DFT results

Calculations on the band of the O-H stretch of weakly hydrogen-bonded OH bonded to Si (one mode per cell) at the reacting site after the step O-SiMe3* + Sn(NMe2)4 → O-Sn(NMe2)3* + SiMe3(NMe2) (earlier: SiMe3(NMe2) binds at O-H and loses NMe2 as HNMe2) on Q³ α-cristobalite SiO<sub>2</sub>(101) surface (4.9 SiOH nm⁻²) (1.6 nm² supercell) with PBEsol (remark: not checked against measurements; the product may have lower forms) yield an absolute IR intensity A per cell (E-field perpendicular to the surface) of 3.0 km/mol.